{"compound": "Al", "space_group": "Fm-3m", "system": "Ag migration by the vacancy mechanism, path: the lowest for long-range travel, on Al's site, paired with a vacancy of Al", "method": "r2SCAN", "migration barrier [eV]": 0.76}
{"compound": "vacant surface lattice site on (100)-oriented fcc Rh", "system": "unreconstructed", "method": "RPBE", "remark": "the same calculation in r2SCAN missed its lab check on pure metals' adatoms", "migration barrier [eV]": 0.99, "activation energy of diffusion, formation plus migration [eV]": 1.55}
{"compound": "orthorhombic nickel silicide (Ni2Si)", "space_group": "Pnma, orthorhombic", "system": "Si on Ni's site paired with one Ni vacancy", "method": "r2SCAN", "remark": "this method missed its lab check on diffusion in compounds", "migration barrier (along c) [eV]": 1.45, "activation energy of diffusion, formation plus migration (along c, stoichiometric crystal at 300 °C) [eV]": 4.52, "migration barrier counted from the lowest metastable state on its path (along c) [eV]": 1.34}
{"compound": "α-quartz SiO2", "space_group": "P3221", "system": "Fe migration by the interstitial mechanism, path: the lowest for long-range travel along one line, charge +2", "method": "r2SCAN", "remark": "not checked against measurements", "migration barrier [eV]": 0.08, "migration volume (positive if pressure raises the barrier) [Å³]": 0.5}